Q: What does r²SCAN give for Y4Ir2Au in R-3m?
A: The ε2^inter(0.5 eV) is 38, the ε2^inter(0.75 eV) is 28, the ε2^inter(1 eV) is 24, the ε2^inter(1.25 eV) is 20, the ε2^inter(1.5 eV) is 19 and the ε2^inter(2 eV) is 17.

Q: What does r²SCAN+rVV10 give for triclinic C13H19ClGeN2 in P-1?
A: The mean Bader effective charge QB of N is -1.34 e, the mean Bader effective charge QB of H is 0.03 e, the mean Bader effective charge QB of Ge is 1.14 e, the mean Bader effective charge QB of C is 0.13 e and the mean Bader effective charge QB of Cl is -0.67 e.